optB86b-vdW predicts that CrFeCoSi in F-43m, no. 216 (remark: doubtful) has an average volume per atom of 11.0 A^3/atom.